Simulation summary

a free-standing (100) slab of polar orthorhombic (Pca21) HfO2 with 6 cation layers (P ∥ c, bare 1×2 slab cell, 2 Sc-for-Hf substitution(s) and 1 O vacancy per 51 Å², dopants mid-film) was studied in r2SCAN+rVV10 (remark: not checked against measurements; the doped film is only metastable), where its layer-resolved mean bond-vector change on doping, cation layer 1 from either surface, face-averaged equals 0.19 Å, its layer-resolved mean bond-vector change on doping, cation layer 2 from either surface, face-averaged equals 0.22 Å and its layer-resolved mean bond-vector change on doping, cation layer 3 from either surface, face-averaged equals 0.23 Å.
The band of the antisymmetric Ti-O stretch of O bonded to three Ti (16 modes per cell) on O-terminated TiN(111) (a full O layer at the next N sites) with H on 1/3 of the O atoms (cell area 0.9 nm²) was studied in DFT (PBEsol) (remark: an idealized termination), where its bond length averaged over the stretching bonds equals 1.971 Å.
the polar Pca2₁ phase of HfO2 with 3.12 cat.% Ba and 3.12 cat.% Mo (fully relaxed (zero stress), one Hf30BaMoO64 SQS realization, single ferroelectric domain, Voigt axes 1 ∥ long lattice vector and 3 ∥ P counted from fluorite) was studied in r2SCAN+rVV10 (remark: not checked against measurements), where its stiffness coefficient C44 equals 91 GPa, its stiffness coefficient C55 equals 86 GPa and its stiffness coefficient C66 equals 126 GPa.
Within HSE06 on r2SCAN+rVV10 geometries, the HfSSe-on-HfS2 bilayer, AbC BcA stacked, with the HfSSe layer ordered Se-Hf-S upward (site letters run upward, cations lowercase and anions uppercase, layers constrained to equal in-plane lattice constants) (remark: not checked against measurements) is found to have a Γ-point valence band edge referenced to the upper vacuum level of -6.256 eV, a layer 1 character of the valence-band maximum (bottom layer = 1) of 0.00 %, a layer 2 character of the valence-band maximum (bottom layer = 1) of 100 %, a CB edge position (M point) vs. top vacuum level of -4.936 eV, a CBM weight on layer 1 from the bottom of 55 % and a CBM weight on layer 2 from the bottom of 45 %.
An O atom (bonded to 2 In and 1 Zn; 2.08 Å from the defect) at interstitial H (charge +1; as a hydroxyl; nearest metals In at 2.6 Å, In at 2.7 Å, In at 2.8 Å, In at 2.9 Å and Ga at 3.1 Å) in amorphous In-Ga-Zn oxide (In:Ga:Zn = 4:2:3) was studied in LAK on r2SCAN geometries (remark: such values missed their lab check; a learned potential made the glass), where its NQCC C_Q for ¹⁷O equals 4.12 MHz.
Within RPBE//rev-vdW-DF2, NO* on Al/Cu-terminated η2-CuAl(001) (b < c < a) (surface cell area 1.23 nm²) (remark: not checked against measurements; the surface itself rearranges; at best metastable in rev-vdW-DF2) is found to have an adsorption energy per adsorbate averaged over the adlayer, 5.7 per square nanometre, negative if bound of -1.76 eV.
An O atom (bonded to 1 In and 3 Zn; 3.81 Å from the defect) at an O vacancy with one H 2.9 Å away (charge -1; as H on metal; the missing O was bonded to 4 Zn; the metals nearest to the vacant site are Zn at 1.5 Å, Zn at 1.6 Å, Zn at 1.8 Å, Zn at 2.3 Å and Zn at 3.2 Å) in amorphous oxide of In and Zn in the atomic ratio 1:2 was studied in LAK on r2SCAN geometries (remark: such values missed their lab check; a learned potential made the glass; it may ionize in a larger cell; metals trap two of the electrons, and in HSE06 such forms are almost never as stable as charge +1; the sign means little, as η is near 1), where its NQCC C_Q for ¹⁷O equals 2.53 MHz.
Within optB88-vdW//rev-vdW-DF2, the elementary step cyclo[CH(SiI)CHCHCHCH]* → C5H5* + SiI* on C49-TiSi2(021) (Si termination, cell axes a < c < b) (remark: the same calculation in rev-vdW-DF2 missed its lab check) is found to have an activation energy (E_a) relative to the adsorbed reactant state of 0.61 eV.
Within CCSD(T)//ωB97X-D3(BJ), the gas-phase dissociative ionization e⁻ + TiCl2(NMe2) → TiCl2 + NMe2⁺ (rearranged) + 2 e⁻ (remark: not checked against measurements) is found to have a thermodynamic threshold (T = 0 K) of 9.45 eV.
The vacancy–P complex (V_Si–P_Si) in zircon-type HfSiO4 (charge -3, atom: O with 1 P at 1.54 Å and 2 Hf at 2.19 to 2.40 Å, 1.5 Å from the defect) was studied in r2SCAN ΔSCF (remark: such values missed their lab check), where its binding-energy shift of the O 1s photoemission peak from its position in the defect-free material equals 0.49 eV, its initial-state component of the oxygen 1s XPS chemical shift, referenced to the defect-free host equals 0.33 eV and its final-state relaxation contribution to the O 1s BE shift from the perfect-lattice value equals 0.16 eV.
Within r2SCAN+rVV10 with HSE06 band edges + a hydrogenic model with r2SCAN's band mass, an interstitial Na atom (Na_i) in galena (PbS) in Fm-3m (remark: a lower state may be missing; spin-orbit coupling matters here, and is left out; this method missed its lab check) is found to have a (+/0) level relative to the valence band maximum of 0.80 eV and a (+/0) level's depth below the conduction band minimum of 0.00 eV.
Within rev-vdW-DF2//r2SCAN+rVV10, the reaction GeH4(g) → GeH3* + H* (dissociative adsorption; GeH3 goes to the In atom and H to the P atom) at two bonded surface atoms (bare In and bare P) on clean InP (110) facet (1.47 nm² surface cell) (remark: not checked against measurements) is found to have a precursor-state adsorption energy before reaction (negative = bound) of -0.30 eV, a reaction energy relative to the separated reactants of -0.35 eV and an energy of the product at the best site found, relative to the separated reactants of -0.75 eV.
Within PBEsol ΔSCF on HSE06 geometries, an N atom (bonded to 1 N at 1.49 Å, 2 Si at 1.81 to 1.88 Å and 1 Al at 1.97 Å; bonded to the added Al; 2.7 Å into the amorphous Si3N4 from the interface) at a Si dangling bond (backed by three N) with Al in place of the Si (charge +2; 1.4 Å into the amorphous Si3N4 from the interface) in a stack of Si3N4 with an overlayer of SiO2 (remark: atoms' shifts narrowly missed their lab check; one small model of the interface; atoms move off their sites) is found to have a N 1s core-level shift (CLS) referenced to the same atom in the defect-free cell of 3.61 eV, a N 1s binding-energy shift excluding final-state screening, vs. the same atom with no defect of 3.86 eV and a core-hole screening contribution to the N 1s shift with respect to the same atom in the absence of the defect of -0.25 eV.
Within DFT (PBEsol), the band of the bend of CH bonded to two C and Rh (the 5th highest in wavenumber of 6 such; 2 modes per cell) at the reacting site before the step C5H5* + H* → CpH (earlier: CpH dissociates at a bond to H) on bare rhodium (111) substrate (cell area 1.0 nm²) (remark: such values missed their lab check in r2SCAN+rVV10) is found to have an intensity-weighted centroid of the harmonic frequencies of 869 cm^-1.
Within DFT (r2SCAN), an O atom (neighbours Ga at 1.98 Å (which has 4 O), Zn at 2.03 Å (4 O), Zn at 2.09 Å (4 O), Zn at 2.09 Å (4 O); 2.44 Å from the defect) at an O vacancy holding two H (charge +1; as H2; the missing O was bonded to 2 Ga and 2 Zn; nearest metals Ga at 2.2 Å, Ga at 2.3 Å, Zn at 2.3 Å, Zn at 2.4 Å and Zn at 3.4 Å) in amorphous oxide of Ga and Zn in the atomic ratio 2:1 (remark: a learned potential made the glass; this form is never the stable one in HSE06) is found to have a local s spin magnetization inside the PAW sphere of 0.006 electrons and a p-orbital spin population in the atom's PAW sphere of 0.044 electrons.
The H–vacancy complex (H_i–V_Al) in AlAs (lowest formation energy configuration for each q) was studied in DFT (r2SCAN) (remark: the spin is unsure; not checked against measurements), where its lowest eigenvalue of the elastic dipole tensor in charge state 0 (positive for lattice expansion) equals -2.1 eV, its second-largest principal component of the elastic dipole tensor for charge state 0 (positive if the defect expands the lattice) equals -2.1 eV and its largest principal value of the elastic dipole tensor in charge state 0 (positive for lattice expansion) equals 2.4 eV.
polar orthorhombic (Pca21) Hf0.5Zr0.5O2 with Sc on 12.5% of the cation sites and Mo on 6.25% of the cation sites (stress-free, one quasi-random Hf13Zr13Sc4Mo2O64 cell, uniform polarization reversal with the polar and spacer layers swapping roles) was studied in r2SCAN+rVV10 (remark: this method missed its lab check; another path to the same state is lower; real films switch at far lower fields), where its intrinsic coercive field from max. dE/dP along the path, forward switching equals 10.9 MV/cm and its homogeneous-switching coercive field from the path's steepest slope, backward equals 12.8 MV/cm.
octafluorocyclobutane adsorbed on amorphous Al2O3 with 7.2 F per nm² (molecularly adsorbed at 0.90 per nm²) was studied in r2SCAN+rVV10 (remark: one small patch, and a learned potential made the glass; the surface is metastable, as it has a lower form), where its adsorption-induced deformation energy of the surface equals 0.06 eV, its adsorbate distortion energy equals 0.04 eV, its ΔE_int of the deformed adsorbate and slab equals -0.70 eV and its adsorption energy contribution from nonlocal vdW correlation equals -0.32 eV.
the reaction Si3H8* → SiH3SiH2SiH2* + H* on Si-terminated PtSi(011) (axes b < a < c) precovered with 3.8 CH3 per nm² (1.58 nm² cell) was studied in harmonic transition-state theory on rev-vdW-DF2 (remark: this method missed its lab check on clean surfaces' barriers), where its lg(k_fwd/s⁻¹) at 200 °C equals 7.8, its lg(k_fwd/s⁻¹) at 300 °C equals 8.4, its lg(k_fwd/s⁻¹) at 400 °C equals 8.9 and its log10(k_rev/s⁻¹) at 300 °C, per site at unit coverages equals -2.2.
InMe3 adsorbed on GaAs(110), with one OH on each top Ga and one H on each top As (molecularly adsorbed at 0.74 per nm²) was studied in r2SCAN+rVV10 (remark: not checked against measurements; the surface is metastable, as it has a lower form; at best metastable, as a reacted form is lower in r2SCAN+rVV10), where its adsorption energy, negative when adsorption is favourable equals -1.12 eV.
Within LAK on r2SCAN geometries, an O atom (neighbours Zn at 1.91 Å (which has 4 O), Zn at 1.93 Å (4 O), Zn at 1.97 Å (4 O), In at 2.27 Å (6 O); 3.56 Å from the defect) at an O vacancy holding one H (charge +1; as H on metal; the missing O was bonded to 1 In and 3 Zn; nearest metals In at 1.8 Å, Zn at 2.1 Å, Zn at 2.2 Å, Zn at 2.2 Å and In at 3.3 Å) in amorphous oxide of In and Zn in the atomic ratio 1:3 (remark: such values missed their lab check; a learned potential made the glass) is found to have a NQCC C_Q for ¹⁷O of 2.15 MHz and an asymmetry η_Q of the quadrupole coupling tensor of 0.69.
Within r2SCAN+rVV10//rev-vdW-DF2, the sublimation 1/2 Er2(C2H12B2N)6(s) → ErB6C6H36N3(g) (C2H12B2N has SMILES [BH3-][N+]([BH3-])(C)C) (molecular crystal, space group Pna21, 4 formula units per primitive cell, an ordered model of a disordered crystal) (remark: the same calculation in rev-vdW-DF2 missed its lab check on differences between like compounds) is found to have an electronic sublimation energy (no vibrational corrections) of 116.3 kJ/mol and a molar enthalpy of sublimation at T = 298 K, taken as the electronic sublimation energy minus 2RT of 111.4 kJ/mol.
aqueous [Mo(C2O4)(OH)2(H2O)2] (distorted octahedral, triplet, ligand bound by 2 carboxyl O; ligand, in any protonation state: oxalate) was studied in B3LYP-D4/C-PCM with no outer waters, where its Mo–O coordination distance for the bound carboxyl group equals 2.070 Å, its shortest molybdenum–hydroxide bond length equals 1.896 Å, its longest Mo–OH bond length equals 1.909 Å, its shortest bond distance between molybdenum and an aqua ligand equals 2.170 Å and its longest Mo–O(aqua) distance equals 2.257 Å.
A surface Ru atom (bonded to H and 9 Ru, and to Si of the adsorbate; 1.2 Å below the adsorbate-free surface's top heavy atom) beside intact adsorbed SiH2(NMe2)2 on Ru(0001)-(2×2) with 0.25 ML of O in hcp sites (coverage = 0.99/nm2) was studied in PBEsol ΔSCF on r2SCAN+rVV10 geometries (remark: its lab check passed, but had no case like this; at best metastable, as a reacted form is lower; a bond of the surface opens), where its Ru 3d5/2 BE (vs. E_F, one-point calibration to experiment) equals 279.86 eV and its Ru 3d5/2 relative binding energy (substrate line set to zero) equals -0.13 eV.
Within r2SCAN+rVV10, an unsupported 6-cation-layer ZrO2 (001) slab cleaved from the monoclinic P21/c phase (p(2×1), clean surfaces, 1 substitutional Al at Zr sites with 1 F at O sites per 54 Å² cell, dopants in the second cation layer from the surface) (remark: not checked against measurements) is found to have an average bond-vector distortion on doping, cation layer 1 counted from the dopant side of 0.25 Å, an average bond-vector distortion on doping, cation layer 2 counted from the dopant side of 0.26 Å, an average bond-vector distortion on doping, cation layer 3 counted from the dopant side of 0.06 Å, an average bond-vector distortion on doping, cation layer 4 counted from the dopant side of 0.02 Å, an average bond-vector distortion on doping, cation layer 5 counted from the dopant side of 0.01 Å and an average bond-vector distortion on doping, cation layer 6 counted from the dopant side of 0.01 Å.
Within r2SCAN+rVV10//rev-vdW-DF2, the bond-breaking step that turns adsorbed Hf(NH3)Cl into adsorbed Hf(NH3) plus chlorine adatom on Hf/N-terminated HfN(100) (remark: this method puts whole depositions too far uphill) is found to have a reaction energy for separately adsorbed reactants and products of 0.55 eV.
Within DFT (r2SCAN), the Si–N complex (Si_Ga–N_O) in InGaZnO4 in P2/m (cations ordered, O site, first shell of 2 Ga + 2 Zn with mean distance 2.03 Å, m_tot = 0 μB at q = +2 and 1 μB at q = +1, metastable (not lowest-energy) state at q = +2) (remark: one charge would lose its carrier to a band; one vibration describes it poorly; such barriers missed their lab check, and real ones can be far lower) is found to have a classical barrier to electron trapping by the defect in charge state +2, from configuration-coordinate curves of 0.07 eV and a classical hole capture barrier at charge +1 from the configuration coordinate diagram of 1.19 eV.
A substitutional Ti impurity at the Al site (Ti_Al) in AlN (charge -1, spin 1, about C3v symmetry, nucleus: N with 3 Al at 1.83 to 1.85 Å and 1 Ti at 2.07 Å, 2.07 Å from the atom with the most spin, mean of 3 alike) was studied in hybrid DFT (HSE06), where its ¹⁴N isotropic hyperfine coupling constant equals -1.95 MHz, its axial part b of the ¹⁴N hyperfine interaction (A∥ = a_iso + 2b) equals 0.50 MHz, its e²Qq/h (¹⁴N) equals -0.70 MHz, its asymmetry of the EFG tensor equals 0.37, its net unpaired spin inside the atomic Voronoi polyhedron equals 0.045 electrons and its integrated s spin density inside the atomic PAW sphere equals -0.001 electrons.
Within ωB97X-D3(BJ), the abstraction reaction of Al(CH3CH(CH3)O)(CH3)2 with O in the gas phase, yielding Al(CH3C(CH3)O)(CH3)2 and OH is found to have a ΔS_rxn at 298 K and 1 bar of 28.6 J/(mol K) and a vibrational zero-point term in Δ_rH of -14.6 kJ/mol.
An H atom (neighbours Ga at 1.52 Å (which has 3 O), In at 2.15 Å (5 O); nearest O at 2.23 and 2.49 Å) at an O vacancy with one H 3.5 Å away (charge -1; as H on metal; the missing O was bonded to 1 In, 1 Ga and 1 Zn; the metals nearest to the vacant site are Zn at 1.7 Å, In at 1.9 Å, In at 2.4 Å, Zn at 3.3 Å and In at 3.4 Å) in amorphous In-Ga-Zn oxide (In:Ga:Zn = 2:1:2) was studied in LAK on r2SCAN geometries (remark: such values missed their lab check, which had only other elements; a learned potential made the glass; it may ionize in a larger cell; metals trap two of the electrons, and in HSE06 such forms are almost never as stable as charge +1), where its C_Q (e²qQ/h) of ²H equals 0.105 MHz and its asymmetry η_Q of the quadrupole coupling tensor equals 0.13.
Within harmonic transition-state theory on rev-vdW-DF2, (CH3)3CNH2* dissociation to (CH3)3CNH* + H* on CH2CHCHCH2/Mo(110) with 1.8 CH2CHCHCH2 species/nm² (surface cell area 1.12 nm²) (remark: this method missed its lab check on clean surfaces' barriers; the layer has a lower arrangement that the search missed; any barrier to entering the layer is left out; may be too fast, as any rise to the separated fragments isn't counted) is found to have a log10 of the reactive uptake coefficient at 300 °C, excluding site blocking by the layer of 0.0.
The band of the Si-O stretch of O bonded to Hf and Si (mixed with the Hf-O stretch of O bonded to Hf and Si; one mode per cell) at the reacting site after the step O-H* + HfCl4 → O-HfCl3* + HCl on Si0.5Ge0.5(100) with OH on the Si atom and H on the Ge atom of every dimer, alternating sides along the row (cell area 1.2 nm²) was studied in DFT (PBEsol) (remark: not checked against measurements; one random arrangement of the alloy; the product may have lower forms), where its I_IR per cell (E ⊥ surface) equals 270 km/mol.